Simulation summary

According to r2SCAN meta-GGA, Ir at the Pb position in tetragonal perovskite PbTiO3 (remark: the spin is unsure) has a local moment on the Ir atom (charge +1, in its PAW sphere) of 1.39 μB and a local moment on the Ir atom (charge 0, in its PAW sphere) of 0.76 μB.